Simulation summary

1. CuRh (Cmmm): GGA-PBEsol average DOS within approximately ±0.2 eV of the Fermi level 1.265 states/eV per atom, average Fermi velocity 3.469 10⁵ m/s
2. ZnSbBiS (P4/nmm), at 3 GPa: LAK average DOS within approximately ±0.2 eV of the Fermi level 0.119 states/eV per atom
3. InH2F (P4/mmm), +0.75% uniaxial strain along [001]: LAK average DOS within approximately ±0.2 eV of the Fermi level 0.047 states/eV per atom
4. NiPdCoFe (Pmmm): GGA-PBEsol average DOS within approximately ±0.2 eV of the Fermi level 0.766 states/eV per atom, average Fermi velocity 3.521 10⁵ m/s, spin polarisation in the vicinity of the Fermi level -60.27 %, max. atomic spin moment m_s 2.895 μB
5. B3AlAs2Bi2 (Cm): GGA-PBE average DOS within approximately ±0.2 eV of the Fermi level 0.188 states/eV per atom
6. B2 cobalt monoaluminide: GGA-PBEsol average DOS within approximately ±0.2 eV of the Fermi level 0.440 states/eV per atom, average Fermi velocity 3.118 10⁵ m/s
7. rock-salt ZnTe (Fm-3m): AM05 average DOS within approximately ±0.2 eV of the Fermi level 0.494 states/eV per atom, average Fermi velocity 6.871 10⁵ m/s
8. LaTiSi (I41md): GGA-PBEsol average DOS within approximately ±0.2 eV of the Fermi level 1.477 states/eV per atom
9. CdNa (Pmmn), +2.4% uniaxial strain along [100], other dimensions held: GGA-PBEsol average DOS within approximately ±0.2 eV of the Fermi level 0.401 states/eV per atom, E_strain 1.421 meV per atom, stress along the uniaxial loading direction (positive for tension) 0.986 GPa
10. Y₄Se₃ (R3̄m): GGA-PBE average DOS within approximately ±0.2 eV of the Fermi level 0.595 states/eV per atom
11. Ni₃PdGeSi₃ (Pm): rev-vdW-DF2 average DOS within approximately ±0.2 eV of the Fermi level 0.296 states/eV per atom
12. SnCoN₂ (P3m1): BLYP average DOS within approximately ±0.2 eV of the Fermi level 0.477 states/eV per atom, average Fermi velocity 3.129 10⁵ m/s, spin polarisation in the vicinity of the Fermi level -20.05 %, max. atomic spin moment m_s 1.751 μB
13. NbTaCN (P3m1), +1.2% biaxial strain in the (0001) plane: GGA-PBE average DOS within approximately ±0.2 eV of the Fermi level 0.649 states/eV per atom, E_strain 2.129 meV per atom, ⟨σ_∥⟩ (tension positive) 2.095 GPa
14. Tl₂V₃Ti₃C₂ (P4̄m2): GGA-PBE average DOS within approximately ±0.2 eV of the Fermi level 0.901 states/eV per atom
15. WTaGe₂Si₂ (C2/m): GGA-PBEsol (remark: doubtful: the k-mesh, or the interpolation on it, may be too coarse) average DOS within approximately ±0.2 eV of the Fermi level 0.257 states/eV per atom
16. delta′-dititanium nitride (I4₁/amd): PBE+rVV10L average DOS within approximately ±0.2 eV of the Fermi level 0.422 states/eV per atom
17. TiNbRu2 (P4/mmm), +1.2% shear strain between [110] and [001]: GGA-PBE average DOS within approximately ±0.2 eV of the Fermi level 0.806 states/eV per atom, average Fermi velocity 3.270 10⁵ m/s, E_strain 0.567 meV per atom, σ_shear 1.025 GPa
18. MoReTe4 (P-6m2), at 4 GPa: GGA-PBE average DOS within approximately ±0.2 eV of the Fermi level 0.638 states/eV per atom
19. Ru₃Mn₃Ge₂ (Amm2): GGA-PBEsol average DOS within approximately ±0.2 eV of the Fermi level 0.945 states/eV per atom, spin polarisation in the vicinity of the Fermi level -8.04 %, max. atomic spin moment m_s 2.483 μB
20. BiSnBr (P3m1), at 1 GPa: DFT-LDA average DOS within approximately ±0.2 eV of the Fermi level 0.418 states/eV per atom, average Fermi velocity 8.143 10⁵ m/s
21. GaNi₂Sb (Pmn2₁), -1.2% uniaxial strain along [001]: GGA-PBEsol average DOS within approximately ±0.2 eV of the Fermi level 0.310 states/eV per atom, E_strain 0.674 meV per atom, stress along the uniaxial loading direction (positive for tension) -0.830 GPa
22. MgCuAl2 (Cmcm): r2SCAN meta-GGA average DOS within approximately ±0.2 eV of the Fermi level 0.266 states/eV per atom
23. Al₂Pd₃Ni₃ (R3m), at 20 GPa: GGA-PBE average DOS within approximately ±0.2 eV of the Fermi level 0.537 states/eV per atom
24. Ga₂PdLa (Cmmm), -1% uniaxial strain along [001]: PBE+rVV10L average DOS within approximately ±0.2 eV of the Fermi level 0.637 states/eV per atom
25. CaCd2S3 (Cmmm): GGA-PBEsol average DOS within approximately ±0.2 eV of the Fermi level 0.180 states/eV per atom
26. InBiO₂Se (I4mm): PBE+D4 average DOS within approximately ±0.2 eV of the Fermi level 0.170 states/eV per atom
27. Ru₂Nb (Fd3̄m): GGA-PBE average DOS within approximately ±0.2 eV of the Fermi level 1.255 states/eV per atom
28. fcc Ir (Fm-3m): SCAN average DOS within approximately ±0.2 eV of the Fermi level 0.775 states/eV per atom, average Fermi velocity 8.918 10⁵ m/s
29. δ-zirconium(II) hydride: GGA-PBE average DOS within approximately ±0.2 eV of the Fermi level 0.466 states/eV per atom, average Fermi velocity 2.555 10⁵ m/s
30. Ba2TiRuO6 (Fm-3m): r2SCAN meta-GGA average DOS within approximately ±0.2 eV of the Fermi level 0.222 states/eV per atom, spin polarisation in the vicinity of the Fermi level -100 %, max. atomic spin moment m_s 1.170 μB
31. cubic Laves phase Cr₂Nb, +2.4% biaxial strain in the (001) plane: PBE+SOC average DOS within approximately ±0.2 eV of the Fermi level 1.044 states/eV per atom
32. NbP (P-6m2), -2.25% biaxial strain in the (10-10) plane: r2SCAN meta-GGA average DOS within approximately ±0.2 eV of the Fermi level 0.273 states/eV per atom, average Fermi velocity 3.454 10⁵ m/s, E_strain 19.84 meV per atom, ⟨σ_∥⟩ (tension positive) -8.623 GPa